According to DFT-HSE06, the Ta_Cr defect in AuCrSe4 in P2/m, no. 10 (1/4 substitution) has a theoretical gap between the highest occupied and lowest unoccupied levels of 0.000 eV, a total spin magnetic moment of the cell of 3 μB and a highest spin moment of any atom of 3.100 μB.